First-principles data

[HSE06 hybrid DFT] TiC(111)/4H-SiC(0001) contact with interfacial Co_Ti substitution, at a coverage of 3.05 × 10¹⁴ atoms cm⁻² (remark: a lone dopant may differ; an idealized interface; the same calculation in r2SCAN failed its lab check on Si and Ge): E(solute at interface) − E(solute in bulk TiC) = -1.82 eV, dopant-induced shift of the electron Schottky barrier = -0.33 eV
[HSE06 hybrid DFT] As substituting for Si at the MoSi2(001)/Si(110) interface, at a coverage of 1.59 × 10¹⁴ atoms cm⁻² (remark: a nearly equal site gives another shift; the contact is strongly strained; the reference site may not be converged; an idealized interface; the same calculation in r2SCAN failed its lab check): impurity energy at the interface relative to the Si interior = -0.82 eV, E(solute at interface) − E(solute in bulk MoSi2) = -0.93 eV, site energy inside MoSi2 with respect to that inside Si = 0.11 eV
[r2SCAN meta-GGA] C54-TiSi2(010)//Si(001) interface, La on Ti site, at a coverage of 1.35 × 10¹⁴ atoms cm⁻² (remark: the contact is strongly strained; a lone dopant may differ; an idealized interface; this method failed its lab check): impurity segregation energy at the interface with respect to bulk TiSi2 (C54) = -3.24 eV
[r2SCAN meta-GGA] manganese incorporated on aluminum, gallium or indium sites at the interface between In0.5Al0.5P and the In0.5Ga0.5P(001) substrate, at a coverage of 1.55 × 10¹⁴ atoms cm⁻²: E(solute at interface) − E(solute in bulk In0.5Ga0.5P) = 0.02 eV, E(solute at interface) − E(solute in bulk In0.5Al0.5P) = -0.10 eV, energy change on moving the impurity from the interior of In0.5Ga0.5P to the interior of In0.5Al0.5P = 0.12 eV
[HSE06 hybrid DFT] Mo-for-Pt substitution at the PtSi/Si interface, PtSi(001) ∥ Si(001), at a coverage of 0.84 × 10¹⁴ atoms cm⁻² (remark: an idealized interface; the same calculation in r2SCAN failed its lab check): E(solute at interface) − E(solute in bulk PtSi) = 0.29 eV, dopant-induced shift of the electron Schottky barrier = -0.14 eV
[r2SCAN meta-GGA] C_Ge at the Al(001)/Ge(001) interface, at a coverage of 1.55 × 10¹⁴ atoms cm⁻² (remark: another sort of site lies lower; an idealized interface; this method failed its lab check): impurity energy at the interface relative to the Ge interior = -0.99 eV
[r2SCAN meta-GGA] In substituting for Si at the MoSi2(110)/Si(111) interface, at a coverage of 1.95 × 10¹⁴ atoms cm⁻² (remark: the contact is strongly strained; an idealized interface; this method failed its lab check): impurity energy at the interface relative to the Si interior = -1.29 eV, E(solute at interface) − E(solute in bulk MoSi2) = -2.50 eV, site energy inside MoSi2 with respect to that inside Si = 1.21 eV
[HSE06 hybrid DFT] interfacial B occupying Ga or In lattice sites in the In0.5Ga0.5P/GaAs(001) heterostructure, at a coverage of 1.56 × 10¹⁴ atoms cm⁻²: E(solute at interface) − E(solute in bulk GaAs) = -0.09 eV, E(solute at interface) − E(solute in bulk In0.5Ga0.5P) = -0.08 eV, energy change on moving the impurity from the interior of GaAs to the interior of In0.5Ga0.5P = -0.01 eV, band offset shift (In0.5Ga0.5P − GaAs) = 0.00 eV
[HSE06 hybrid DFT] Si0.5Ge0.5/Si(001) heterojunction with Bi on an interfacial Ge or Si site, at a coverage of 1.69 × 10¹⁴ atoms cm⁻² (remark: the alloy is an ordered stand-in): impurity energy at the interface relative to the Si interior = -0.01 eV, E(solute at interface) − E(solute in bulk Si0.5Ge0.5) = -0.04 eV, site energy inside Si0.5Ge0.5 with respect to that inside Si = 0.03 eV
[r2SCAN meta-GGA] Al substituting for Ge at the NiGe(010)/Ge(001) interface, at a coverage of 0.78 × 10¹⁴ atoms cm⁻² (remark: an idealized interface; this method failed its lab check): impurity energy at the interface relative to the Ge interior = -0.89 eV, E(solute at interface) − E(solute in bulk NiGe) = -0.17 eV
[r2SCAN meta-GGA] arsenic substitutional impurity on the silicon site at the interface between SiO2 and 4H-SiC(0001), at a coverage of 1.74 × 10¹⁴ atoms cm⁻² (remark: an idealized interface; this method failed its lab check): ΔE_seg from 4H-SiC = 0.02 eV
[r2SCAN meta-GGA] type-B CoSi2(111)/Si(111) interface with boron substituted for silicon, at a coverage of 1.95 × 10¹⁴ atoms cm⁻² (remark: another sort of site lies lower; the contact is strongly strained; a lone dopant may differ; an idealized interface; this method failed its lab check): impurity energy at the interface relative to the Si interior = -0.18 eV, E(solute at interface) − E(solute in bulk CoSi2) = -0.64 eV, site energy inside CoSi2 with respect to that inside Si = 0.46 eV